PBEsol predicts that a (110) film of La2AlSi (about 10 Å thick (on the ordered crystal's own axes), with Y for the outermost La) has a theoretical electronic band gap of 0.00 eV.
PBEsol predicts that Ti3TaMn2 (#123) has a theoretical electronic band gap of 0.00 eV.
HISS predicts that the (010) face of Ca6PdAu5 (#65) (15.1-Å-thick slab) has a theoretical electronic band gap of 0.00 eV.
PBEsol predicts that the (110) face of MgNbCo2 (#123) (6.4-Å-thick slab) has a theoretical electronic band gap of 0.00 eV.
HSE06 predicts that Mg4PtCu (#97) has a theoretical electronic band gap of 0.00 eV.
HSE06 predicts that the (100) face of Mg3ZnO4 (#129) (7.5-Å-thick slab) has a theoretical electronic band gap of 2.47 eV.
HSE06 gives a (110) surface slab of TiPt2Al (ca. 8 Å thick) a theoretical electronic band gap of 0.00 eV.
r2SCAN predicts that the (101) face of NbFe4Pt5 (#123) (10.8-Å-thick slab) has a theoretical electronic band gap of 0.00 eV.
HSE06 gives the (110) face of KAgC2 (#123) (12.0-Å-thick slab) a theoretical electronic band gap of 3.52 eV.
rev-vdW-DF2 predicts that Re2SSe2Te (#2) has a theoretical electronic band gap of 0.88 eV.
HSE06 predicts that the (101) surface of Sr5CaZn4 (P4/mmm) (11.3 Å film) has a theoretical electronic band gap of 0.00 eV.
HSE06 predicts that HfTiZr4Ga4 (P4/m) has a theoretical electronic band gap of 0.00 eV.
HSE06 gives the (010) face of YRh2Bi2 (#59) (4.7-Å-thick slab) a theoretical electronic band gap of 0.00 eV.
N12-SX predicts that an ultrathin sheet of SnAt2 (#186) (layer count 1) has a theoretical electronic band gap of 2.15 eV.
HSE06 gives the (100) face of Mg2LaInSi (#107) (8.8-Å-thick slab) a theoretical electronic band gap of 0.00 eV.
r2SCAN gives AuAl (#129) a theoretical electronic band gap of 0.00 eV. Experiment gives AuAl (monoclinic B31, P21/m) a band gap of 0 eV (metallic, no gap).
r2SCAN gives the (010) face of ScHf2NiCu2Al3 (#38) (22.3-Å-thick slab) a theoretical electronic band gap of 0.00 eV.
r2SCAN gives the (001) face of NiPt (#141) (7.6-Å-thick slab) a theoretical electronic band gap of 0.00 eV. Measurements on bulk Pt0.5Ni0.5 (alloy, disordered fcc, Fm-3m) find a band gap of 0 eV (a metal, no gap).
HSE06 predicts that Bi2GeO5 (#36) has a theoretical electronic band gap of 3.72 eV. As measured, Bi2GeO5 (orthorhombic, Cmc21) has an optical gap of 3.35 eV (powder, nanostructure, from absorption edge near 370 nm, nanosheet microflowers, UV-vis diffuse reflectance).
HSE12s gives an ultrathin sheet of Hf2SnS6 (#162) (layer count 1) a theoretical electronic band gap of 1.70 eV.
HISS gives the (010) face of IrCo5Al6 (#65) (6.1-Å-thick slab) a theoretical electronic band gap of 0.00 eV.
HISS+SOC gives MoTe2 (#187) a theoretical electronic band gap of 1.12 eV. As measured, MoTe2 (2H) has a band gap of 1.0 eV (approximate value).
HISS predicts that the (100) face of Rb2NiBr5 (#107) (18.6-Å-thick slab) has a theoretical electronic band gap of 1.11 eV.
r2SCAN gives thortveitite-type Co2P2O7 a theoretical electronic band gap of 1.49 eV.
HSE06 predicts that the (11-20) face of Hf2AsP (#194) (9.2-Å-thick slab) has a theoretical electronic band gap of 0.00 eV.
PBEsol gives the (10-10) face of Zr2Co3Al (#194) (4.4-Å-thick slab) a theoretical electronic band gap of 0.00 eV.
PBEsol gives the (110) face of CrTiZrN3 (#107) (8.7-Å-thick slab) a theoretical electronic band gap of 0.00 eV.
HISS predicts that the (100) face of TaAlB (#63) (8.2-Å-thick slab) has a theoretical electronic band gap of 0.00 eV.
HSE06 gives the (11-20) face of Li2UN2 (#164) (3.4-Å-thick slab) (remark: doubtful) a theoretical electronic band gap of 0.32 eV.
HISS predicts that a (001) surface slab of Co3PtNi2 (t ≈ 10 Å, outermost Co atoms replaced with Fe) has a theoretical electronic band gap of 0.00 eV.
HSE06+D3 predicts that an ultrathin sheet of HgTeSe2 (#12) (thickness of 3 layers) has a theoretical electronic band gap of 1.24 eV.
HSE06 predicts that the (001) face of WPt2 (#63) (9.0-Å-thick slab) has a theoretical electronic band gap of 0.00 eV.